Simulation summary

W₂IrRu [Cmmm, orthorhombic]
functional: PBEsol
longitudinal speed of sound in a polycrystal: 5.558 km/s
transverse speed of sound in a polycrystal: 3.047 km/s
elastic Debye temperature: 413.5 K

half-Heusler TiPtSn [F-43m]
functional: r2SCAN
longitudinal speed of sound in a polycrystal: 4.827 km/s
transverse speed of sound in a polycrystal: 2.495 km/s
elastic Debye temperature: 307.5 K

ordered Mg₀.₅Cd₀.₅SiSb₁.₅As₀.₅ [P1, triclinic]
functional: PBEsol
longitudinal speed of sound in a polycrystal: 4.198 km/s
transverse speed of sound in a polycrystal: 2.214 km/s
elastic Debye temperature: 242.5 K

ZrPtNi4 [F-43m]
functional: EAM (force field)
longitudinal speed of sound in a polycrystal: 4.995 km/s
transverse speed of sound in a polycrystal: 2.481 km/s
elastic Debye temperature: 355.5 K